First-principles data

Compound & Space group & Functional & Result \\
\hline
tetragonal ScRu$_{2}$Si$_{2}$ & I4/mmm & DFT-r2SCAN & electrons per atom (filled shells, Sc 3d) 1.6; band centre from the Fermi level (filled shells, Sc 3d) -2.10 eV; electrons per atom (filled shells, Ru 4d) 7.6; band centre from the Fermi level (filled shells, Ru 4d) -2.54 eV; electrons per atom (filled shells, Si 3p) 2.8; band centre from the Fermi level (filled shells, Si 3p) -3.71 eV \\
rhombohedral CaBi$_{2}$GaO$_{6}$ & R3 & DFT-r2SCAN & electrons per atom (filled shells, Ga 4p) 0.7; band centre from the valence band top (filled shells, Ga 4p) -4.12 eV; electrons per atom (filled shells, O 2p) 5.0; band centre from the valence band top (filled shells, O 2p) -2.85 eV \\
tetragonal Mg$_{2}$WRh$_{3}$ & P4/mmm & DFT-r2SCAN & electrons per atom (filled shells, W 5d) 4.8; band centre from the Fermi level (filled shells, W 5d) -3.06 eV; electrons per atom (filled shells, Rh 4d) 8.6; band centre from the Fermi level (filled shells, Rh 4d) -2.55 eV \\
Nb2Mn & I4/mmm & DFT-r2SCAN & electrons per atom (filled shells, Nb 4d) 4.2; band centre from the Fermi level (filled shells, Nb 4d) -2.39 eV; electrons per atom (filled shells, Mn 3d) 5.9; band centre from the Fermi level (filled shells, Mn 3d) -1.87 eV \\
triclinic C$_{14}$H$_{20}$AuNS & P$\bar{1}$ & r2SCAN+rVV10 & electrons per atom (filled shells, N 2p) 3.0; band centre from the valence band top (filled shells, N 2p) -5.67 eV; electrons per atom (filled shells, H 1s) 0.7; band centre from the valence band top (filled shells, H 1s) -5.60 eV; electrons per atom (filled shells, Au 5d) 9.5; band centre from the valence band top (filled shells, Au 5d) -3.22 eV \\
orthorhombic PbLu$_{2}$S$_{4}$ & Pnma & DFT-r2SCAN & electrons per atom (filled shells, S 3p) 4.7; band centre from the valence band top (filled shells, S 3p) -1.93 eV \\
orthorhombic K$_{3}$Na$_{4}$Hg$_{4}$ & Immm & DFT-r2SCAN & electrons per atom (filled shells, K 3p) 6.0; band centre from the Fermi level (filled shells, K 3p) -15.65 eV; electrons per atom (filled shells, Hg 5d) 10; band centre from the Fermi level (filled shells, Hg 5d) -7.60 eV \\
hexagonal LaMgAl$_{4}$ & P6/mmm & DFT-r2SCAN & electrons per atom (filled shells, La 5d) 2.5; band centre from the Fermi level (filled shells, La 5d) -1.93 eV; electrons per atom (filled shells, La 4f) 0.1; band centre from the Fermi level (filled shells, La 4f) -1.40 eV; electrons per atom (filled shells, Al 3p) 2.3; band centre from the Fermi level (filled shells, Al 3p) -2.92 eV \\
hexagonal ZnBi & P6$_{3}$/mmc & r2SCAN+rVV10 & electrons per atom (filled shells, Zn 3d) 10; band centre from the Fermi level (filled shells, Zn 3d) -7.82 eV; electrons per atom (filled shells, Bi 6s) 2.0; band centre from the Fermi level (filled shells, Bi 6s) -11.10 eV; electrons per atom (filled shells, Bi 6p) 3.7; band centre from the Fermi level (filled shells, Bi 6p) -2.97 eV \\
monoclinic NaFe(SeO$_{4}$)$_{2}$ & C2/m & r2SCAN+U & electrons per atom (filled shells, Fe 3d) 5.6; band centre from the valence band top (filled shells, Fe 3d) -5.80 eV; electrons per atom (filled shells, Se 4p) 1.4; band centre from the valence band top (filled shells, Se 4p) -5.47 eV; electrons per atom (filled shells, O 2p) 4.9; band centre from the valence band top (filled shells, O 2p) -2.43 eV \\
monoclinic Rb$_{2}$ErInBr$_{6}$ & P2$_{1}$/c & r2SCAN+rVV10 & electrons per atom (filled shells, Br 4p) 5.5; band centre from the valence band top (filled shells, Br 4p) -2.27 eV \\
Sc6Co2Ga & Immm & DFT-r2SCAN & electrons per atom (filled shells, Ga 4p) 2.9; band centre from the Fermi level (filled shells, Ga 4p) -1.87 eV \\
beta-Rb2CO3 & Pnma & DFT-r2SCAN & electrons per atom (filled shells, Rb 4p) 6.0; band centre from the valence band top (filled shells, Rb 4p) -9.83 eV; electrons per atom (filled shells, C 2p) 1.4; band centre from the valence band top (filled shells, C 2p) -5.64 eV; electrons per atom (filled shells, O 2p) 4.9; band centre from the valence band top (filled shells, O 2p) -2.82 eV \\
orthorhombic Y$_{2}$PdSn & Amm2 & DFT-r2SCAN & electrons per atom (filled shells, Y 4d) 1.9; band centre from the Fermi level (filled shells, Y 4d) -1.87 eV; electrons per atom (filled shells, Pd 4d) 9.3; band centre from the Fermi level (filled shells, Pd 4d) -3.12 eV; electrons per atom (filled shells, Sn 5s) 1.3; band centre from the Fermi level (filled shells, Sn 5s) -7.62 eV \\
tetragonal FePd$_{9}$Sn$_{2}$ & P4/mmm & DFT-r2SCAN & electrons per atom (filled shells, Sn 5p) 2.4; band centre from the Fermi level (filled shells, Sn 5p) -4.27 eV \\
triclinic C$_{13}$H$_{10}$CrO$_{5}$S & P$\bar{1}$ & r2SCAN+rVV10 & electrons per atom (filled shells, Cr 3d) 5.4; band centre from the valence band top (filled shells, Cr 3d) -1.64 eV; electrons per atom (filled shells, H 1s) 0.6; band centre from the valence band top (filled shells, H 1s) -6.19 eV; electrons per atom (filled shells, C 2p) 2.6; band centre from the valence band top (filled shells, C 2p) -5.58 eV \\
monoclinic NbON & C2/m & DFT-r2SCAN & electrons per atom (filled shells, Nb 4d) 2.6; band centre from the valence band top (filled shells, Nb 4d) -4.09 eV; electrons per atom (filled shells, O 2p) 4.8; band centre from the valence band top (filled shells, O 2p) -3.55 eV; electrons per atom (filled shells, N 2p) 4.1; band centre from the valence band top (filled shells, N 2p) -2.52 eV \\
hexagonal YTe & P$\bar{6}$m2 & r2SCAN+rVV10 & electrons per atom (filled shells, Y 4d) 2.2; electrons per atom (filled shells, Te 5s) 1.6; band centre from the Fermi level (filled shells, Te 5s) -12.18 eV; electrons per atom (filled shells, Te 5p) 4.5; band centre from the Fermi level (filled shells, Te 5p) -3.82 eV \\
orthorhombic KSb$_{3}$O$_{4}$Br$_{2}$ & Amm2 & DFT-r2SCAN & electrons per atom (filled shells, O 2p) 5.0; band centre from the valence band top (filled shells, O 2p) -3.68 eV; electrons per atom (filled shells, Br 4p) 5.6; band centre from the valence band top (filled shells, Br 4p) -1.51 eV \\
triclinic Li$_{3}$Cr$_{2}$O$_{5}$ & P$\bar{1}$ & r2SCAN+U & electrons per atom (filled shells, Cr 3d) 4.1; band centre from the valence band top (filled shells, Cr 3d) -2.82 eV; electrons per atom (filled shells, O 2p) 5.1; band centre from the valence band top (filled shells, O 2p) -3.42 eV \\
hexagonal Mg$_{2}$PtSi & P6$_{3}$/mmc & DFT-r2SCAN & electrons per atom (filled shells, Pt 5d) 9.2; band centre from the Fermi level (filled shells, Pt 5d) -4.89 eV; electrons per atom (filled shells, Si 3p) 3.6; band centre from the Fermi level (filled shells, Si 3p) -4.19 eV \\
hexagonal Ta$_{2}$Mn$_{3}$Fe & P6$_{3}$/mmc & DFT-r2SCAN & electrons per atom (filled shells, Ta 5d) 4.1; band centre from the Fermi level (filled shells, Ta 5d) -2.46 eV; electrons per atom (filled shells, Mn 3d) 5.8; band centre from the Fermi level (filled shells, Mn 3d) -2.37 eV; electrons per atom (filled shells, Fe 3d) 6.8; band centre from the Fermi level (filled shells, Fe 3d) -2.41 eV \\
Ni2CoSi & P4/mmm & DFT-r2SCAN & electrons per atom (filled shells, Ni 3d) 8.8; band centre from the Fermi level (filled shells, Ni 3d) -2.29 eV; electrons per atom (filled shells, Co 3d) 7.9; band centre from the Fermi level (filled shells, Co 3d) -2.07 eV; electrons per atom (filled shells, Si 3p) 3.0; band centre from the Fermi level (filled shells, Si 3p) -5.00 eV \\
Y6BiSb2As3 & C2/m & r2SCAN+rVV10 & electrons per atom (filled shells, Y 4d) 1.9; electrons per atom (filled shells, Bi 6s) 1.6; band centre from the Fermi level (filled shells, Bi 6s) -10.63 eV; electrons per atom (filled shells, Bi 6p) 3.8; band centre from the Fermi level (filled shells, Bi 6p) -2.01 eV; electrons per atom (filled shells, Sb 5s) 1.5 \\